First-principles data

Formula  System  Functional  Remark  net Rh atom uptake per ALD cycle at 100 °C [atoms/nm²]
three-step thermal ALD of Rh on the Rh(111) surface with sequential RhCl3, NH3 and H2 exposures  doses: 10 Pa for 2 s then 100 Pa for 10 s then 100 Pa for 10 s, with 5 s purges  a mean-field microkinetic model on r²SCAN+rVV10//rev-vdW-DF2 (worse than guessing on published processes)  this model missed its lab check; the slab's lower magnetic state isn't used; no growth of Rh; that may be false, as this functional puts deposition too far uphill  0.00